Simulation summary

* BaZnO2 (space group P3121), +2% uniaxial strain along [0001], other dimensions held: hybrid DFT (HSE06) average nearest-neighbor distance 2.124 Å, shortest Zn–neighbor distance in the first coordination shell 1.945 Å, distance from zinc to the furthest atom in its first coordination sphere 2.043 Å
* Cs2RbNbOF5 (space group I4mm, #107), +2% biaxial strain parallel to (100), zero out-of-plane strain: DFT (r2SCAN) average nearest-neighbor distance 2.324 Å, shortest O–neighbor distance in the first coordination shell 1.784 Å, distance from oxygen to the furthest atom in its first coordination sphere 1.784 Å
* RbCoF3 (space group P4/mmm, #123), lattice parameters set to KCoF3 values: DFT (r2SCAN) average nearest-neighbor distance 2.180 Å, average nearest-neighbor distance at the 12-coordinate Rb site 2.852 Å
* Ba2GeSe4 (space group P21/m, #11), +3% biaxial strain parallel to (100), zero out-of-plane strain: DFT (r2SCAN) average nearest-neighbor distance 2.634 Å, shortest Ge–neighbor distance in the first coordination shell 2.358 Å, distance from germanium to the furthest atom in its first coordination sphere 2.366 Å
* Pt4CoNi (space group P4/nmm), +4.5% shear strain between [110] and [001]: DFT (PBEsol) average nearest-neighbor distance 2.546 Å, shortest Pt–neighbor distance in the first coordination shell 2.537 Å, distance from platinum to the furthest atom in its first coordination sphere 2.926 Å
* Mg2Pb5S5Se2 (space group Cm, #8), lattice parameters set to Mg2Cd5S5Se2 values: DFT (r2SCAN) average nearest-neighbor distance 2.674 Å, average nearest-neighbor distance at the 4-coordinate Pb site 2.948 Å
* CuO (space group P21/c, #14), lattice parameters set to AgO values: DFT (r2SCAN) average nearest-neighbor distance 1.881 Å, average Cu-site bond length (first coordination sphere) 1.937 Å
* Zr5TaSiC3 (space group P3m1, #156), lattice parameters set to Ti5TaSiC3 values: DFT (r2SCAN) average nearest-neighbor distance 2.238 Å, average Zr-site bond length (first coordination sphere) 2.468 Å
* Ca2MgAg4Al3 (space group P-4m2, #115), lattice parameters set to Ca2MgAg4Ga3 values: DFT (r2SCAN) average nearest-neighbor distance 2.743 Å, average Al-site bond length (first coordination sphere) 2.622 Å
* 2H-CuAlO2, uniaxial [11-20] strain of +2.4%, laterally clamped: hybrid DFT (HSE06) average nearest-neighbor distance 1.879 Å, shortest Cu–neighbor distance in the first coordination shell 1.871 Å, distance from copper to the furthest atom in its first coordination sphere 1.871 Å
* O1-NiO2 (space group P-3m1), +3% uniaxial strain along [0001], other dimensions held: HSE06+D3 average nearest-neighbor distance 1.847 Å, shortest O–neighbor distance in the first coordination shell 1.847 Å, distance from oxygen to the furthest atom in its first coordination sphere 1.847 Å
* ScSe3 (space group Cmcm), +2.4% uniaxial strain along [010], other dimensions held: r2SCAN+D3(BJ) average nearest-neighbor distance 2.738 Å, shortest Sc–neighbor distance in the first coordination shell 2.800 Å, distance from scandium to the furthest atom in its first coordination sphere 2.965 Å
* LuPt2Al2 (space group P4/nmm, #129), lattice parameters set to LaPt2Al2 values: DFT (PBEsol) average nearest-neighbor distance 2.650 Å, average nearest-neighbor distance at the 16-coordinate Lu site 3.319 Å
* orthorhombic CsPbBr3, -1.5% biaxial strain parallel to (010), zero out-of-plane strain: DFT (r2SCAN) average nearest-neighbor distance 3.102 Å, shortest Pb–neighbor distance in the first coordination shell 2.857 Å, distance from lead to the furthest atom in its first coordination sphere 3.220 Å
* Pt2Si (space group P-62m), +3.38% shear strain between [0001] and [1-100]: DFT (r2SCAN) average nearest-neighbor distance 2.413 Å, shortest Pt–neighbor distance in the first coordination shell 2.366 Å, distance from platinum to the furthest atom in its first coordination sphere 2.908 Å
* Nb4Co3Ni3Cu2 (space group Pm, #6), lattice parameters set to Nb4Co3Ni3Al2 values: DFT (r2SCAN) average nearest-neighbor distance 2.487 Å, average nearest-neighbor distance at the 6-coordinate Cu site 2.391 Å